α-cristobalite SiO2(101) with 4.9 single silanols per nm², band of the umbrella of CH3 bonded to O (3 modes per cell) at the reacting site after the step Hf-O-H* + Ti(OMe)4 → Hf-O-Ti(OMe)3* + MeOH (earlier: HfCl4 binds at O-H and loses Cl as HCl, then H2O replaces the grafted group's Cl with OH, releasing HCl (three times)), 1.6 nm² cell
functional: r2SCAN+rVV10
remark: not checked against measurements; the product may have lower forms
infrared intensity per cell for polarization perpendicular to the surface: 1.7 km/mol

F/Ge(110) at a coverage of one F on every top-layer Ge atom, etch step (*Ge)(*GeF)GeF2 + HF(g) → (*Ge)GeF3 + *GeHF (HF breaking the Ge-Ge chain bond; once the site has reacted with 1 F2), supercell cross-section 1.36 nm²
functional: transition-state theory on rev-vdW-DF2//r2SCAN+rVV10
remark: r2SCAN+rVV10 missed its lab check on barriers
decadic logarithm of the barrier-crossing frequency per vacant site in s⁻¹ from the gas at 1 Torr and 25 °C: -9.1
decadic logarithm of the barrier-crossing frequency per vacant site in s⁻¹ from the gas at 1 Torr and 250 °C: -3.8
decadic logarithm of the barrier-crossing frequency per vacant site in s⁻¹ from the gas at 1 Torr and 600 °C: -0.9
log10(k/s⁻¹) for barrier crossing from the adsorbed state at 25 °C: -4.9
log10(k/s⁻¹) for barrier crossing from the adsorbed state at 250 °C: 2.7
log10(k/s⁻¹) for barrier crossing from the adsorbed state at 600 °C: 6.8

the reaction Al(C2H5)3Cl* → Al(C2H5)2Cl* + C2H5* on Al/Ru-terminated RuAl(110)
functional: harmonic transition-state theory on rev-vdW-DF2
remark: this method missed its lab check on barriers; a bond is so stretched that an adsorbate may be little more than its pieces
log10 k_fwd (s⁻¹) at 200 °C: 8.0
log10 k_fwd (s⁻¹) at 300 °C: 8.8
log10 k_fwd (s⁻¹) at 400 °C: 9.4

isolated Nb adatom on Au(111)
functional: RPBE
remark: the same calculation in r2SCAN+rVV10 missed its lab check on metal adatoms; the adatom is metastable, as it's lower once it enters or rearranges the surface
Ead, free-atom reference (negative for exothermic adsorption): -3.146 eV

Nb₃B₄ (space group Immm), monocrystalline with (101) top facet, current flow along [010], zero surface specularity
functional: r2SCAN + a Boltzmann size-effect model
remark: not checked against measurements; its bulk resistivity comes from a calculation that missed its lab check
thin-film resistivity at 295 K and 5 nm thickness: 24.7 micro-ohm cm
thin-film resistivity at 295 K and 10 nm thickness: 17.6 micro-ohm cm
thin-film resistivity at 295 K and 20 nm thickness: 13.8 micro-ohm cm

the reactant complex of the gas-phase abstraction Ti(CH3)2Cp2 + NH2 → Ti(CH2)(CH3)Cp2 + NH3, doublet
functional: PBE0-D3(BJ)//ωB97X-D3(BJ)
remark: not checked against measurements
relative enthalpy at 298 K (vs. separated reactants): -7.8 kJ mol⁻¹

GB diffusion of P in bcc Mo (along the Σ5(310)[001] STGB)
functional: r2SCAN
remark: this method missed its lab check
excess energy of P on a substitutional site over the most favorable P configuration there: 0.35 eV
interstitial or interstitialcy P defect energy, with the most stable P state there as zero: 0.00 eV

SiH₄(ads) → SiH₃(ads) + H(ads) on MoSi₂(112) (tetragonal, Si termination, I precoverage 6.5 nm⁻²), cell cross-section 1.24 nm^2
functional: harmonic transition-state theory on RPBE//rev-vdW-DF2
remark: the layer has a lower arrangement that the search missed; the surface itself rearranges
log10 of the probability of reaction per impinging gas molecule at 300 °C, provided the layer does not block it: -21.1

alpha-gallium(III) nitride, F(N)–Be(Ga) complex, charge +1, atom: Be with 3 N at 1.70 to 1.71 Å, part of the defect
functional: r2SCAN ΔSCF
remark: such values missed their lab check, which had only other elements
Be 1s core-level binding energy shift relative to substitutional Be on the Ga site in charge state -1: 1.07 eV

clean Ir(111), band of the skeletal bend at N bonded to two C and two Ir (mixed with the antisymmetric Ir-N stretch of N bonded to two C and two Ir; skeletal bend at Ir bonded to 9 Ir and N; the 2nd highest in wavenumber of 3 such; one mode per cell) at the reacting site before the step SiMe3* → SiMe2* + Me* (earlier: SiMe3(NMe2) dissociates at its bond to NMe2), supercell cross-section 1.0 nm²
functional: rev-vdW-DF2
remark: not checked against measurements
infrared intensity per cell for polarization perpendicular to the surface: 0.0 km/mol

boron phosphide (BP) (space group F4̄3m), P-site N in the core of the 30° P-core Shockley partial, Burgers vector 1/6⟨112⟩, line along ⟨110⟩, glide plane (111), core structure: glide set, with its core atoms paired along the line, one defect per 12.8 Å of line
functional: HSE06 on r2SCAN geometries
remark: the same calculation in r2SCAN missed its lab check in Si
dislocation binding energy of the defect with charge 0, positive if attractive: 0.76 eV

m-hafnium dioxide, Liᵢ–Sn(Hf) complex, charge 0, spin 1/2, about C1 symmetry, nucleus: Sn with 6 O at 2.05 to 2.45 Å and 1 Li at 2.40 Å, part of the defect and with the most spin
functional: r2SCAN on HSE06 geometries
remark: this charge is never the stable one
Voronoi spin population of the atom: 0.381 electrons